Simulation summary

| Formula | Space group | Theory | Optical dielectric constant (real part, 633 nm) | Imaginary permittivity ε″ at 633 nm |
|---|---|---|---|---|
| Mg2IrAu | P4/mmm, tetragonal | r2SCAN meta-GGA | -5.3 | 17 |